DFT results

| compound | system | method | remark | result |
|---|---|---|---|---|
| clean (001)-oriented monoclinic HfO2 surface | Cl atom (bonded to Ta, and to 2 Hf of the surface) of intact adsorbed TaCl5, coverage 0.95 per nm² | r2SCAN+rVV10 | the surface is metastable, as it has a lower form; at best metastable, as a reacted form is lower | bond length Cl-Ta 2.49 Å; shortest bond length Cl-Hf (to the surface) 2.80 Å; longest bond length Cl-Hf (to the surface) 2.98 Å; height above the adsorbate-free surface's top heavy atom 1.3 Å |
| bare Co(0001) slab | Cl atom (bonded to Ta, and to 2 Co of the surface; one of 2 alike) of intact adsorbed TaCl5, coverage 1.19 per nm² | r2SCAN+rVV10 | - | bond length Cl-Ta 2.57 Å; shortest bond length Cl-Co (to the surface) 2.40 Å; longest bond length Cl-Co (to the surface) 2.42 Å; height above the adsorbate-free surface's top heavy atom 2.2 Å |